First-principles data

monoclinic ZrO₂, space group P21/c, doped with strontium (6.25% of cation sites) and containing 3.12% compensating oxygen vacancies, in-plane lattice fixed to the polar phase's (001) plane at 0% biaxial strain, most stable orientation of this phase, one Zr₃₀Sr₂O₆₂ special quasirandom structure / r²SCAN (remark: not checked against measurements) / mean static k value at fixed strain: 20.6 / clamped out-of-plane static dielectric constant with the long axis normal to the film and the 2-fold axis in-plane: 17.5 / ⟨ε∞⟩: 4.75 / minimum principal static dielectric constant (clamped, constant strain): 17.4 / intermediate principal low-frequency dielectric constant at constant strain, ionic plus electronic: 21.8 / highest principal component of the static clamped-strain permittivity: 22.6
cation-codoped polar orthorhombic ZrO₂ containing Ca (3.12% of cation sites) and Nb (6.25% of cation sites), zero stress, one Zr₂₉Nb₂CaO₆₄ special quasirandom structure (SQS) / HSE / mean static k value at fixed strain: 25.9 / static dielectric tensor component ε11 at fixed strain, with 1 along the long axis a: 21.7 / εb at fixed strain (static): 28.4 / κ along the polar axis c (static, fixed strain): 27.6
ZrO₂ (Pca2₁) doped with Ti at 6.25% of the cation sublattice, (111) film, biaxial strain ε = +3%, one quasi-random cation arrangement in a Zr₃₀Ti₂O₆₄ cell / r2SCAN+rVV10 (remark: not checked against measurements; the polar phase is strongly distorted) / mean static k value at fixed strain: 35.9 / through-thickness static dielectric constant at fixed strain: 38.2 / ⟨ε∞⟩: 5.09 / static dielectric tensor component ε11 at fixed strain, with 1 along the long axis a: 22.2 / εb at fixed strain (static): 37.2 / κ along the polar axis c (static, fixed strain): 48.3
polar orthorhombic (Pca21) HfO2 with Al on 12.5% of the cation sites, Ge on 6.25% of the cation sites and compensating vacancies on 3.12% of the O sites, stress-free, one quasi-random Hf26Al4Ge2O62 cell / r2SCAN+rVV10 (remark: the polar phase is strongly distorted) / mean static k value at fixed strain: 23.0 / static dielectric tensor component ε11 at fixed strain, with 1 along the long axis a: 20.2 / εb at fixed strain (static): 24.7 / κ along the polar axis c (static, fixed strain): 24.2
Ruddlesden–Popper (RP) compound Sr₄Ti₃O₁₀, (001) film at +0.5% biaxial strain, space group Cmc21, the ideal Ruddlesden-Popper cell's axes a ≤ b, single domain at 0 K and fixed strain / GGA-PBEsol (remark: the same calculation in r2SCAN+rVV10 missed its lab check; functionals disagree on whether it's polar; the cell is polar, so this may be a frozen ferroelectric's response; its symmetry isn't settled) / average total (electronic + ionic) dielectric constant: 530 / out-of-plane static κ: 37.6 / static εr (E ∥ a): 780 / static permittivity in the b direction: 780 / static dielectric tensor component εcc: 37.6
Hf-doped CaTiO₃ perovskite (6 Hf replacing Ti per 8 f.u.), one SQS supercell relaxed to zero stress, P1 symmetry, apc ≤ bpc ≤ cpc, monodomain, fixed-strain response at T = 0 K / LDA (remark: the same calculation in r2SCAN+rVV10 missed its lab check; the cell is polar, so this may be a frozen ferroelectric's response; r2SCAN+rVV10 overestimates undoped CaTiO3's permittivity) / average total (electronic + ionic) dielectric constant: 37.6 / static εr (E ∥ a): 52.6 / static permittivity in the b direction: 33.8 / static dielectric tensor component εcc: 26.3
anatase polymorph of TiO₂ with 2 Sc and 2 Sb incorporated substitutionally at Ti sites for every 8 formula units, lowest-energy configuration found, relaxed to zero stress, space group P2221, parent anatase axes with a ≤ b, single domain at 0 K and constant strain / LDA (remark: the same calculation in r2SCAN+rVV10 missed its lab check) / average total (electronic + ionic) dielectric constant: 18.3 / static εr (E ∥ a): 19.0 / static permittivity in the b direction: 19.0 / static dielectric tensor component εcc: 17.0
m-ZrO₂ (space group P21/c) with substitutional Ga at 12.5% of cation sites and F at 6.25% of anion sites, zero stress, one Zr₂₈Ga₄O₆₀F₄ special quasirandom structure (SQS) / LDA / mean static k value at fixed strain: 18.7 / minimum principal static dielectric constant (clamped, constant strain): 16.6 / intermediate principal low-frequency dielectric constant at constant strain, ionic plus electronic: 19.3 / highest principal component of the static clamped-strain permittivity: 20.1
Hf-doped CaTiO₃ perovskite (4 Hf replacing Ti per 8 f.u.), one SQS supercell relaxed to zero stress, P1 symmetry, apc ≤ bpc ≤ cpc, monodomain, fixed-strain response at T = 0 K / r2SCAN+rVV10 with PBEsol's Born charges and ε∞ (remark: this method missed its lab check; the cell is polar, so this may be a frozen ferroelectric's response; r2SCAN+rVV10 overestimates undoped CaTiO3's permittivity) / average total (electronic + ionic) dielectric constant: 43.1 / static εr (E ∥ a): 49.7 / static permittivity in the b direction: 42.8 / static dielectric tensor component εcc: 36.8
Hf₀.₂₅Zr₀.₇₅O₂ with the monoclinic P21/c structure and 6.25% cationic substitution by Ce, zero stress, one Zr₂₃Hf₇Ce₂O₆₄ special quasirandom structure (SQS) / HSE / mean static k value at fixed strain: 19.5 / minimum principal static dielectric constant (clamped, constant strain): 16.6 / intermediate principal low-frequency dielectric constant at constant strain, ionic plus electronic: 20.1 / highest principal component of the static clamped-strain permittivity: 21.8
m-phase ZrO₂ with P21/c symmetry, epitaxial constraint: polar phase (111), biaxial strain +1%, orientation chosen by lowest energy for this phase / LDA (remark: not checked against measurements) / mean static k value at fixed strain: 20.8 / clamped static out-of-plane κ for a long axis about 55° and a 2-fold axis about 55° to the film normal, the normal lying in the obtuse angle: 21.7 / ⟨ε∞⟩: 5.50 / minimum principal static dielectric constant (clamped, constant strain): 18.4 / intermediate principal low-frequency dielectric constant at constant strain, ionic plus electronic: 21.2 / highest principal component of the static clamped-strain permittivity: 22.8
rutile cell of 8 TiO₂ formula units in which germanium replaces 1 of the titanium atoms, stress-free, space group C2/m, the ideal rutile cell's axes a ≤ b, single domain at 0 K and fixed strain / LDA (remark: the same calculation in r2SCAN+rVV10 missed its lab check; undoped rutile TiO2 comes out much too soft) / average total (electronic + ionic) dielectric constant: 136 / static εr (E ∥ a): 128 / static permittivity in the b direction: 128 / static dielectric tensor component εcc: 152
BaTiO₃ with the perovskite structure, (001) film clamped to the lattice of SrMoO3, space group Cm, pseudocubic axes a ≤ b, single domain at 0 K and fixed strain / LDA (remark: the same calculation in r2SCAN+rVV10 missed its lab check; the cell is polar, so this may be a frozen ferroelectric's response) / average total (electronic + ionic) dielectric constant: 321 / out-of-plane static κ: 43.4 / static εr (E ∥ a): 459 / static permittivity in the b direction: 459 / static dielectric tensor component εcc: 43.4
monoclinic (P21/c) Hf0.5Zr0.5O2 with Ti on 6.25% of the cation sites, clamped to the polar phase's (001) plane at +3% biaxial strain, in its own lowest orientation, one quasi-random Hf15Zr15Ti2O64 cell / r2SCAN+rVV10 (remark: not checked against measurements) / mean static k value at fixed strain: 20.2 / low-frequency clamped dielectric constant normal to the film, long and twofold axes in-plane: 22.8 / ⟨ε∞⟩: 4.82 / minimum principal static dielectric constant (clamped, constant strain): 16.5 / intermediate principal low-frequency dielectric constant at constant strain, ionic plus electronic: 21.0 / highest principal component of the static clamped-strain permittivity: 23.1
Y,Ga-codoped polar orthorhombic (Pca2_1) Hf₀.₅Zr₀.₅O₂ with Y on 3.12% and Ga on 3.12% of the cation sites and compensating vacancies on 1.56% of the O sites, zero stress, one Hf₁₅Zr₁₅YGaO₆₃ special quasirandom structure (SQS) / GGA-PBEsol / mean static k value at fixed strain: 24.9 / static dielectric tensor component ε11 at fixed strain, with 1 along the long axis a: 21.5 / εb at fixed strain (static): 26.3 / κ along the polar axis c (static, fixed strain): 26.9
polar o-Hf₀.₅Zr₀.₅O₂ with 6.25% of the cations replaced by Sc and 1.56% of the O sites left vacant as compensation, (111) film, biaxial strain ε = -1%, one quasi-random cation arrangement in a Hf₁₅Zr₁₅Sc₂O₆₃ cell / GGA-PBEsol (remark: not checked against measurements) / mean static k value at fixed strain: 23.2 / through-thickness static dielectric constant at fixed strain: 23.6 / ⟨ε∞⟩: 5.28 / static dielectric tensor component ε11 at fixed strain, with 1 along the long axis a: 20.4 / εb at fixed strain (static): 24.8 / κ along the polar axis c (static, fixed strain): 24.5
polar o-ZrO₂ with 12.5% of the cations replaced by Sb and 3.12% of the O sites left vacant as compensation, zero stress, one Zr₂₈Sb₄O₆₂ special quasirandom structure (SQS) / r²SCAN / mean static k value at fixed strain: 42.4 / static dielectric tensor component ε11 at fixed strain, with 1 along the long axis a: 24.2 / εb at fixed strain (static): 32.6 / κ along the polar axis c (static, fixed strain): 70.5
monoclinic HfO₂, space group P21/c, doped with magnesium (3.12% of cation sites) and containing 1.56% compensating oxygen vacancies, in-plane lattice fixed to the polar phase's (001) plane at -3% biaxial strain, most stable orientation of this phase, one Hf₃₁MgO₆₃ special quasirandom structure / GGA-PBEsol (remark: not checked against measurements) / mean static k value at fixed strain: 16.9 / clamped out-of-plane static dielectric constant with the long axis normal to the film and the 2-fold axis in-plane: 14.8 / ⟨ε∞⟩: 4.94 / minimum principal static dielectric constant (clamped, constant strain): 14.4 / intermediate principal low-frequency dielectric constant at constant strain, ionic plus electronic: 17.6 / highest principal component of the static clamped-strain permittivity: 18.7
rutile cell of 8 TiO₂ formula units in which hafnium replaces 1 of the titanium atoms, (110) film clamped to the lattice of IrO2, space group Imm2, the ideal rutile cell's axes a ≤ b, single domain at 0 K and fixed strain / r2SCAN+rVV10 with PBEsol's Born charges and ε∞ (remark: this method missed its lab check; functionals give different space groups; for one orientation of the dopants; the cell is polar, so this may be a frozen ferroelectric's response; undoped rutile TiO2 comes out much too soft) / average total (electronic + ionic) dielectric constant: 285 / out-of-plane static κ: 267 / static εr (E ∥ a): 366 / static permittivity in the b direction: 366 / static dielectric tensor component εcc: 123
m-phase HfO₂ with P21/c symmetry, epitaxial constraint: polar phase (111), biaxial strain -3%, orientation chosen by lowest energy for this phase / r²SCAN (remark: not checked against measurements; the monoclinic phase is strongly distorted) / mean static k value at fixed strain: 19.1 / clamped out-of-plane static permittivity, long axis ≈55° and twofold axis ≈55° from the film normal, normal within its acute angle: 18.7 / ⟨ε∞⟩: 4.54 / minimum principal static dielectric constant (clamped, constant strain): 14.4 / intermediate principal low-frequency dielectric constant at constant strain, ionic plus electronic: 18.8 / highest principal component of the static clamped-strain permittivity: 24.2
HfO₂ (Pca2₁) doped with Ce at 12.5% of the cation sublattice, (111) film, biaxial strain ε = +2%, one quasi-random cation arrangement in a Hf₂₈Ce₄O₆₄ cell / GGA-PBEsol (remark: not checked against measurements) / mean static k value at fixed strain: 27.8 / through-thickness static dielectric constant at fixed strain: 25.6 / ⟨ε∞⟩: 5.49 / static dielectric tensor component ε11 at fixed strain, with 1 along the long axis a: 23.6 / εb at fixed strain (static): 30.2 / κ along the polar axis c (static, fixed strain): 29.5
monoclinic (P21/c) Hf0.5Zr0.5O2 with Y on 6.25% of the cation sites and Ta on 6.25% of the cation sites, clamped to the polar phase's (001) plane at 0% biaxial strain, in its own lowest orientation, one quasi-random Hf14Zr14Y2Ta2O64 cell / r2SCAN+rVV10 (remark: not checked against measurements) / mean static k value at fixed strain: 19.0 / clamped out-of-plane static dielectric constant with the long axis normal to the film and the 2-fold axis in-plane: 15.7 / ⟨ε∞⟩: 4.77 / minimum principal static dielectric constant (clamped, constant strain): 15.4 / intermediate principal low-frequency dielectric constant at constant strain, ionic plus electronic: 20.4 / highest principal component of the static clamped-strain permittivity: 21.1
polar orthorhombic (Pca21) ZrO2 with Sc on 6.25% of the cation sites and compensating vacancies on 1.56% of the O sites, (001) film at +1% biaxial strain, one quasi-random Zr30Sc2O63 cell / LDA (remark: not checked against measurements) / mean static k value at fixed strain: 25.3 / through-thickness static dielectric constant at fixed strain: 26.8 / ⟨ε∞⟩: 5.44 / static dielectric tensor component ε11 at fixed strain, with 1 along the long axis a: 21.7 / εb at fixed strain (static): 27.4 / κ along the polar axis c (static, fixed strain): 26.8
anatase TiO₂ supercell of 16 formula units with 1 Ti replaced by Mg and 2 H added interstitially, lowest-energy configuration found, relaxed to zero stress, space group P1, parent anatase axes with a ≤ b, single domain at 0 K and constant strain / r2SCAN+rVV10 with PBEsol's Born charges and ε∞ (remark: this method missed its lab check) / average total (electronic + ionic) dielectric constant: 46.4 / static εr (E ∥ a): 55.5 / static permittivity in the b direction: 59.2 / static dielectric tensor component εcc: 24.7